At the MACE-MPA-0 (machine-learned potential) level, Mo3Ru2Ni (P-6m2) (remark: without LO-TO splitting) shows a highest Γ-point phonon frequency of 174 cm^-1. At the r2SCAN level, Pt3Ni5 (P4/mmm) (remark: without LO-TO splitting) shows a highest Γ-point phonon frequency of 251 cm^-1. According to PBEsol, Sn2AuPtSr (P4/nmm) (remark: without LO-TO splitting) has a highest Γ-point phonon frequency of 187 cm^-1. According to rVV10, Sn3Nb2S10 (C2/m) (remark: without LO-TO splitting) has a highest Γ-point phonon frequency of 393 cm^-1. According to PBEsol, Pt5Co3Fe2 (P4/mmm) (remark: without LO-TO splitting) has a highest Γ-point phonon frequency of 268 cm^-1. According to MACE-MPA-0 (machine-learned potential), ordered Hg0.25Zn0.75Te (Cm) (remark: without LO-TO splitting) has a highest Γ-point phonon frequency of 168 cm^-1. According to PET-MAD-S 1.6 (machine-learned potential), GaAlNAs (Pmn21) (remark: without LO-TO splitting) has a highest Γ-point phonon frequency of 622 cm^-1. At the PET-OMat-S+D3(BJ) (machine-learned potential) level, In3BiS6 (P21/m) (remark: without LO-TO splitting) shows a highest Γ-point phonon frequency of 334 cm^-1.